Simulation summary

crystal, space group, system, theory, remark, result
Ti4CrCN4, C2/m, "neutral titanium vacancy defect (next to 1 C and 5 N), supercell of 30 atoms", hybrid DFT (HSE06), "not the ground state; doubtful: the average over energy may be far from the value at the Fermi level itself, and can even change the other way", density of states within about 0.4 eV of the Fermi level 0.185 states/eV per atom
Mg6PSe5, R3m, dopants far apart, DFT (LDA), -, net spin moment of the cell 1.999 μB; largest spin moment on one atom 0.237 μB
GaAl2BAs4, Pmm2, "germanium replacing gallium, 1 out of 4", DFT-PBEsol, -, substitution energy 1.22 eV
CaNbO3, R-3m, -, DFT (r2SCAN), -, lattice constant a 5.652 Å; lattice constant c 6.926 Å; density 4.706 g/cm³; mean distance to the nearest neighbour 2.164 Å; mean distance from Ca to its 12 nearest neighbours 2.826 Å
EuHg, Pm-3m, "(110) surface, 10.7 Å film", HISS, doubtful: it includes the strain energy of another functional's geometry, surface energy 0.55 J/m²
PbCd3Se3Te, Pmm2, "neutral selenium vacancy defect (next to 3 Cd and 1 Pb), 32-atom cell, μi = μi(pure element)", DFT-PBEsol, -, defect formation energy 2.25 eV
Mn3InGaAl, Pm, -, BEEF-vdW, -, density of states within about 0.4 eV of the Fermi level 0.647 states/eV per atom; spin polarisation near the Fermi level -31.80 %; largest spin moment on one atom 2.901 μB
ZrTiO4, P2/c, "(010) surface, 15.4 Å film", DFT-PBEsol, -, ionization potential 7.94 eV
V5Co8(10-11) surface, R-3m, film thickness 7.8 Å, DFT (r2SCAN), doubtful, density of states within about 0.2 eV of the Fermi level 1.005 states/eV per atom; spin polarisation near the Fermi level -21.57 %; largest spin moment on one atom 2.297 μB
CuInSn(100) surface, P4/nmm, film thickness 6.7 Å, MACE-MPA-0 (machine-learned potential), -, surface energy 0.48 J/m²
BaPt2Sb2, C2/m, "(110) surface, 19.1 Å film", DFT-PBEsol, -, work function 3.87 eV
TaRu3Co2Al4, Amm2, -, DFT (r2SCAN), -, transverse speed of sound in a polycrystal 3.729 km/s; elastic Debye temperature 522.2 K